{"formula": "alpha-GaN", "case": "substitutional Sc on the Ga site paired with a vacancy on the N sublattice (Sc_Ga–V_N), charge -1, spin 1, about Cs symmetry, nucleus: Ga with 4 N at 1.94 to 1.95 Å, 5.08 Å from the atom with the most spin", "xc": "DD-PBE0 on HSE06 geometries", "remark": "the ground state is unsure; the sign means little, as η is near 1", "⁶⁹Ga quadrupolar coupling constant CQ [MHz]": -1.87}
{"formula": "beta-Ga2O3", "sg": "C2/m", "case": "Sr on Ga's site, charge +1, spin 1, on the Ga site with 6 O at a mean 2.00 Å, about Cs symmetry, nucleus: Ga with 4 O at 1.81 to 1.89 Å, 1.89 Å from the atom with the most spin, mean of 2 alike", "xc": "r2SCAN on HSE06 geometries", "remark": "a lower, rearranged state exists", "⁶⁹Ga quadrupolar coupling constant CQ [MHz]": 21.3, "net spin within the atom's Voronoi cell [electrons]": -0.004}